{"formula": "(100)-cut slab of B1-AlN (Fm-3m) with 8 cationic layers and vacuum on both sides", "case": "2×2 cell, with 2 H2O taken up on each face per 32 Å² cell", "xc": "r²SCAN on r²SCAN+rVV10 geometries", "remark": "not checked against measurements; it may have no barrier to the lower form; only metastable", "E_rel (refs. bulk P63mc WZ and free H2O, 0 K) [meV per cation]": 238.3}